a short-circuited metal-insulator-metal stack (metal: Pt(111), insulator: wurtzite Al0.67Sc0.33N(0001)) (8 cation planes thick, ordered alloy with zigzag chains of the rarer cation, fcc Pt strained to fit the film, abrupt single-domain model, with Al in place of all the outermost cations at its top interface, at the bottom electrode) was studied in PBEsol on r2SCAN+rVV10 geometries (remark: the same calculation in r2SCAN+rVV10 missed its lab check; includes any change in the interface's bonding), where its ferroelectric modulation of the electron barrier height (polarisation away from minus towards the electrode) equals -0.41 eV.
an orthorhombic (Pca2_1) Hf0.5Zr0.5O2(001) ferroelectric capacitor with W(110) electrodes at zero bias (8 cation planes thick, ordered alloy, bcc W strained to fit the film, abrupt single-domain model, polarization counted from cubic fluorite, with 1/2 H added for each outermost cation at its top interface, at the top electrode) was studied in PBEsol with a finer k-mesh on r2SCAN+rVV10 geometries (remark: the same calculation in r2SCAN+rVV10 missed its lab check; includes any change in the interface's bonding), where its ferroelectric modulation of the electron barrier height (polarisation away from minus towards the electrode) equals 0.08 eV.
Within RPBE on r2SCAN+rVV10 geometries, a shorted capacitor of polar (Pca21) Hf0.5Zr0.5O2 (111) between Ru(0001) electrodes (6 cation planes thick, ordered alloy, hcp Ru strained to fit the film, abrupt single-domain model, polarization counted from cubic fluorite, with W in place of all the outermost cations and 1 O added for each outermost cation at its top interface, at the top electrode) (remark: the same calculation in r2SCAN+rVV10 missed its lab check; includes any change in the interface's bonding) is found to have a ferroelectric modulation of the electron barrier height (polarisation away from minus towards the electrode) of 0.32 eV.
Within RPBE on r2SCAN+rVV10 geometries, an MFM capacitor at 0 V (ferroelectric: tetragonal P4mm PbTiO3 (001), both electrodes: Pt (001)) (thickness 17 cation planes, terminated by PbO, in-plane biaxial strain -2%, face-centered cubic platinum strained to match the ferroelectric, abrupt junctions, single-domain state) (remark: the same calculation in r2SCAN+rVV10 missed its lab check; includes any change in the interface's bonding) is found to have a ferroelectric modulation of the electron barrier height (polarisation away from minus towards the electrode) of 0.64 eV.
Within PBEsol with a finer k-mesh on r2SCAN+rVV10 geometries, a shorted capacitor of polar (Pca21) Hf0.5Zr0.5O2 (111) between Mo(111) electrodes (6 cation planes thick, ordered alloy, bcc Mo strained to fit the film, abrupt single-domain model, polarization counted from cubic fluorite) (remark: the same calculation in r2SCAN+rVV10 missed its lab check; the electrode is strained by up to 7.2%; includes any change in the interface's bonding) is found to have a ferroelectric modulation of the electron barrier height (polarisation away from minus towards the electrode) of -0.24 eV.